{"formula": "Ga4Te2SeS", "sg": "P3m1", "case": "-1.2% biaxial strain in the (0001) plane", "xc": "PET-MAD-S 1.6+D3(BJ) (machine-learned potential)", "lowest q = 0 optical phonon frequency ν_opt (minus sign if imaginary) [cm^-1]": 20.42}
{"formula": "LaSbTe", "sg": "P4/nmm", "case": "-1.6% biaxial strain in the (110) plane", "xc": "DFT-PBE", "E_strain [meV per atom]": 6.923, "average of the two in-plane principal stresses (tension taken as positive) [GPa]": -2.283}
{"formula": "GeSi9", "sg": "#160", "xc": "DFT-PBEsol", "average volume per atom [Å^3/atom]": 20}
{"formula": "Cd4SeTe3", "sg": "#160", "case": "+2% (10-10) biaxial strain", "xc": "DFT-PBEsol", "remark": "doubtful: the gap is so narrow that the bands may be crossed or inverted", "computed E_g (direct) [eV]": 0.144}
{"formula": "Pb5CdTe6", "sg": "C2/m", "case": "-2% uniaxial strain along [100]", "xc": "PET-MAD-S 1.6 (machine-learned potential)", "E_strain [meV per atom]": 1.594, "uniaxial stress (tension positive) [GPa]": -0.748}
{"formula": "ScAl5N6", "sg": "#12", "xc": "GW (G0W0 from PBE)", "computed band gap E_g [eV]": 4.3}
{"formula": "Sn3S4Se2", "case": "nanosheet, -0.75% in-plane uniaxial strain perpendicular to the shortest lattice vector", "xc": "DFT-PBEsol", "valence band maximum below the vacuum level [eV]": 6.2}
{"formula": "La3ScAg4", "sg": "#229", "xc": "DFT-PBE", "density [g/cm^3]": 7.071, "mean NN distance [Å]": 3.241, "unit-cell edge length a [Å]": 7.486, "average of the 8 shortest interatomic distances from the La site [Å]": 3.241}
{"formula": "InGaAl2O6", "sg": "#8", "case": "(010)-plane biaxial strain: +3%, cell clamped out of plane", "xc": "DFT (LDA)", "computed band gap E_g [eV]": 2.1}
{"formula": "YNi2B2C", "sg": "#139", "case": "+2% (001) biaxial strain", "xc": "DFT-PBE", "out-of-plane strain normal to (001) [%]": -2.256}
{"formula": "MgScSe2I", "sg": "#119", "xc": "HSE03", "computed band gap E_g [eV]": 2.4}
{"formula": "NiCuAl2", "sg": "#123", "case": "+2% (001) biaxial strain", "xc": "MACE-MPA-0 (machine-learned potential)", "average volume per atom [Å^3/atom]": 13}